r²SCAN+rVV10 predicts that CaI$_{2}$·2H$_{2}$O (C2/m, no. 12) has a density-of-states mass of conduction electrons of 0.44 mₑ, a conduction band effective density of states N$_{c}$ at 300 K of 7.2e+18 cm⁻³, an E$_{CB2}$ − E$_{CB1}$ of 0.03 eV, a hole effective mass of 1.1 mₑ, an effective hole mass for density of states calculations of 2.4 mₑ and an effective density of states in the valence band at 300 K of 9.3e+19 cm⁻³.
r²SCAN+rVV10 predicts that KCaSbCl6 (P312) has a density-of-states mass of conduction electrons of 2.1 mₑ, a conduction band effective density of states N$_{c}$ at 300 K of 7.8e+19 cm⁻³, an E$_{CB2}$ − E$_{CB1}$ of 0.18 eV, a hole effective mass of 5.9 mₑ, an effective hole mass for density of states calculations of 10 mₑ and an effective density of states in the valence band at 300 K of 7.9e+20 cm⁻³.